DFT results

## fourfold vacancy beside Sn in polar HfO2 at Δμ(O) = −3.9 eV
r2SCAN (Freysoldt) results
thermal trap depth of the first electron: 2.62 eV
optical ionisation energy of the first captured electron: 4.05 eV
effective Hubbard U of the defect: -0.406 eV
binding energy E_b: 0.185 eV